Simulation summary

amorphous GeSe, reaction Ge-Se + H2O → Ge-OH + H-Se of one molecule with one Ge-Se bond, at one 2.37 Å bond picked as typical, with the attacked Ge bonded to 2 Se and 2 Ge, and the leaving Se to 2 Ge at an angle of 107° to the bond / rev-vdW-DF2 on r2SCAN+rVV10 geometries (remark: barely checked against measurements; a learned potential made the glass; other bonds change too; probably about 0.2 eV too low, to judge by coupled cluster on molecules; the highest of 2 saddles; includes the molecule's move from another atom, where it may react more easily) / activation barrier (from the molecule's lowest state beside the bond) 0.95 eV
otherwise clean GaN(10-10), with one Sc atom in the nearest like top site that isn't bonded to the site, reaction H* + H* → H2(g) (recombinative desorption) at two bonded surface atoms (Ga-H and N-H), 1.32 nm² cell / HSE06-D3(BJ)//r2SCAN+rVV10 (remark: r2SCAN+rVV10 missed its lab check on barriers) / activation barrier 2.48 eV / reverse barrier (from the adsorbed products) 0.71 eV